Calculated properties

formula & system & functional & remark & result \\
\hline
bare Mo(110) surface & inhibitor layer of methanesulfonic acid (bound by MeSO3H → CH3SO3* + ½ H2), simulation cell cross-section 1.54 nm² & RPBE//r²SCAN+rVV10 & r2SCAN+rVV10 missed its lab check on layers' densities and losses & reaction energy per newly adsorbed molecule as the surface density rises from 3.9 to 4.6 molecules/nm² -0.58 eV; reaction energy per newly adsorbed molecule as the surface density rises from 4.6 to 5.2 molecules/nm² 0.45 eV; reaction energy per newly adsorbed molecule as the surface density rises from 5.2 to 5.9 molecules/nm² 0.31 eV; reaction energy per newly adsorbed molecule as the surface density rises from 5.9 to 6.5 molecules/nm² 4.10 eV \\
pristine Cu(111) & ordered monolayer of the carboxylic acid C12H22O2 (R-COOH → RCOO* + ½ H2, R = undec-10-enyl) & r²SCAN+rVV10 on rev-vdW-DF2 geometries & not checked against measurements; a small difference, which magnifies errors & ΔE per added molecule (3.64 → 4.55 molecules/nm², ΔE < 0 favorable) -1.6 eV; ΔE per added molecule (4.55 → 5.21 molecules/nm², ΔE < 0 favorable) -1.8 eV \\
bare Cu2O(111) surface & ordered monolayer of the carboxylic acid C13H26O2 (R-COOH → RCOO* + H*, R = dodecyl, H* on a surface anion) & BEEF-vdW on rev-vdW-DF2 geometries & not checked against measurements; a non-stoichiometric surface may be more stable; a small difference, which magnifies errors; at one density or more, not every molecule is bonded to the surface; at one density or more, protons moved, so the layer isn't quite the equation's product; at one density or more, includes a rearrangement of the surface & ΔE per added molecule (3.23 → 4.84 molecules/nm², ΔE < 0 favorable) -0.8 eV \\
bare W(110) surface & inhibitor layer of (diethylamino)trimethylsilane (bound by SiMe3(NEt2) → SiC7H18N* + ½ H2), simulation cell cross-section 1.48 nm² & rev-vdW-DF2//r²SCAN+rVV10 & r2SCAN+rVV10 missed its lab check on layers' densities and losses; its electronic state is in doubt & reaction energy per newly adsorbed molecule as the surface density rises from 2 to 2.7 molecules/nm² 0.36 eV \\
amorphous HfO2 with 6.7 OH per nm² & inhibitor layer of iodoethane (bound by EtI → C2H5* + I*), 1.19 nm² cell & ωB97M-V//r²SCAN+rVV10 & r2SCAN+rVV10 missed its lab check on layers' densities and losses; one patch of a glass that a learned potential made & reaction energy per newly adsorbed molecule as the surface density rises from 0 to 0.8 molecules/nm² -1.55 eV; reaction energy per newly adsorbed molecule as the surface density rises from 0.8 to 1.7 molecules/nm² -1.27 eV; reaction energy per newly adsorbed molecule as the surface density rises from 1.7 to 2.5 molecules/nm² -0.31 eV \\
methylated amorphous SiO2 with 2.8 × 10¹⁴ Si-CH3/cm² and 1.4 × 10¹⁴ OH/cm² (SiOCH model) & inhibitor layer of methanesulfonic acid (bound by MeSO3H + OH* → CH3SO3* + H2O), simulation cell cross-section 1.45 nm² & r²SCAN+rVV10 & this method missed its lab check on layers' densities and losses; another form might fill its gaps; one patch of a glass that a learned potential made; the slab may have a lower form & reaction energy per newly adsorbed molecule as the surface density rises from 0 to 0.7 molecules/nm² -0.25 eV; reaction energy per newly adsorbed molecule as the surface density rises from 0.7 to 1.4 molecules/nm² 0.91 eV \\
bare TiN(100) surface & ordered monolayer of the alkyne C6H10 (R-C≡CH → RCC* + ½ H2, R = butyl) & r²SCAN+rVV10 on rev-vdW-DF2 geometries & not checked against measurements; a small difference, which magnifies errors & ΔE per added molecule (3.20 → 3.74 molecules/nm², ΔE < 0 favorable) -0.9 eV; ΔE per added molecule (3.74 → 4.48 molecules/nm², ΔE < 0 favorable) -0.2 eV \\
bare α-Al2O3(0001) & ordered monolayer of the amine C6H7N (R-NH2 → RNH2*, R = phenyl) & optB88-vdW on rev-vdW-DF2 geometries & not checked against measurements; a small difference, which magnifies errors & ΔE per added molecule (2.56 → 3.41 molecules/nm², ΔE < 0 favorable) -2.0 eV; ΔE per added molecule (3.41 → 5.11 molecules/nm², ΔE < 0 favorable) -0.9 eV \\
bare (101) surface of anatase TiO2 & ordered monolayer of the phosphonic acid C2H7O3P (R-PO(OH)2 → RPO3H* + H*, R = ethyl, H* on a surface anion) & optB88-vdW on rev-vdW-DF2 geometries & not checked against measurements; a small difference, which magnifies errors & ΔE per added molecule (2.58 → 3.45 molecules/nm², ΔE < 0 favorable) -2.5 eV \\
bare Ru(0001) & inhibitor layer of hexamethyldisilazane (bound by SiMe3(NHSiMe3) → Si2C6H18N* + ½ H2), 1.57 nm² cell & optB88-vdW//r²SCAN+rVV10 & r2SCAN+rVV10 missed its lab check on layers' densities and losses; its electronic state is in doubt & reaction energy per newly adsorbed molecule as the surface density rises from 1.9 to 2.5 molecules/nm² -0.48 eV \\
bare monoclinic WO3(001) & ordered monolayer of the alcohol C12H26O (R-OH → RO* + H*, R = dodecyl, H* on a surface anion) & BEEF-vdW on rev-vdW-DF2 geometries & not checked against measurements; a small difference, which magnifies errors; at one density or more, protons moved, so the layer isn't quite the equation's product & ΔE per added molecule (1.84 → 3.69 molecules/nm², ΔE < 0 favorable) -1.7 eV \\
pristine Co(0001) & ordered monolayer of the phosphonic acid C8H19O3P (R-PO(OH)2 → RPO3H* + ½ H2, R = octyl) & optB88-vdW on rev-vdW-DF2 geometries & not checked against measurements; a small difference, which magnifies errors & ΔE per added molecule (3.17 → 3.81 molecules/nm², ΔE < 0 favorable) -2.6 eV; ΔE per added molecule (3.81 → 4.76 molecules/nm², ΔE < 0 favorable) -3.0 eV \\